2H-MoS2 [P63/mmc], Cl on S's site next to O on S's site, 2H polytype, at the measured lattice, charge +1, atom: Mo with 1 O at 2.05 Å, 4 S at 2.39 Å and 1 Cl at 2.48 Å, 2.1 Å from the defect by r2SCAN ΔSCF (remark: such values missed their lab check, which had only other elements) -> core-level Mo 3d binding-energy shift (relative to the perfect crystal) 0.84 eV, initial-state part of the Mo 3d shift (relative to the perfect crystal) 0.89 eV, final-state (screening) part of the Mo 3d shift (relative to the perfect crystal) -0.05 eV